Simulation summary

Formula & Symmetry & System & Functional & Result \\
\hline
Bi$_{15}$Zr$_{16}$AsO$_{56}$ & R-3m & - & DFT-HSE06 & calculated band gap 2.7 eV \\
K2B2Se7 & C2/c & - & DFT-HSE06 & calculated minimum direct band gap 2.85 eV; calculated E$_{g}$ (with SOC) 2.70 eV \\
calcium indium phosphide (CaIn$_{2}$P$_{2}$) & P6$_{3}$/mmc & (10-10) face & RPBE & RPBE molecular adsorption energy of N$_{2}$ -0.08 eV \\
strontium nickel phosphide (SrNi$_{5}$P$_{2}$) & Immm & (1 0 3) face & RPBE & RPBE adsorption energy of H -0.58 eV; RPBE adsorption energy of S -1.84 eV; ΔE_H* − ΔE_S* (RPBE) 1.26 eV \\
NiAs-type PtSb & - & - & DFT-r2SCAN & ρ$_{calc}$ 12.55 g/cm³; energy relative to competing phases 10 meV/atom; density of states at the Fermi energy 0.43 per eV per atom \\
zirconium rhenium oxide (Zr$_{15}$ReO$_{32}$) & P1 & - & DFT-r2SCAN & formation enthalpy -3.6 eV/atom \\
PtCd2In & P63/mmc & (11-21) surface & RPBE & work function 3.9 eV \\
defect chalcopyrite HgAl2Se4 & I-4 & (100) surface & r2SCAN+rVV10 & VBM depth below vacuum 6.2 eV \\
calcium magnesium arsenide (CaMg$_{2}$As$_{2}$) & P-3m1 & (10-11) face & HSE06, as a correction to r2SCAN+rVV10 & IP_HSE06 3.86 eV; hybrid-functional (HSE06) electron affinity at the most stable facet 2.05 eV \\
Nb$_{3}$Pd intermetallic & Pm-3n & - & DFT-r2SCAN & ρ$_{calc}$ 9.22 g/cm³; cohesive energy 5.99 eV/atom; density of states at the Fermi energy 1.044 per eV per atom \\
calcium scandium oxide (CaSc$_{2}$O$_{4}$) & Pnma & - & r2SCAN+U ΔSCF, scaled to measurement & estimated lowest 4f→5d absorption energy of Ce³⁺ 2.66 eV \\
hafnium tantalum germanide (Hf$_{3}$Ta$_{2}$Ge$_{3}$) & P6$_{3}$/mcm & (11-22) face & DFT-r2SCAN & γ$_{surf}$ 2.1 J/m^2 \\
lanthanum vanadium oxide (La$_{11}$V$_{12}$O$_{36}$) & P1 & - & r2SCAN+U & formation enthalpy -3.2 eV/atom \\
BiTiO$_{3}$Cl & C2/m & - & DFT-HSE06 & calculated minimum direct band gap 4.12 eV; ρ$_{calc}$ 5.83 g/cm³; energy relative to competing phases 21 meV/atom \\
kesterite Cu$_{2}$ZnSiTe$_{4}$ & - & elements: metals & DFT-r2SCAN & minimum anti-site pair energy 0.19 eV \\
titanium mercury carbide (Ti$_{5}$Hg$_{2}$C$_{3}$) & R-3m & - & DFT-r2SCAN & bulk modulus 153 GPa \\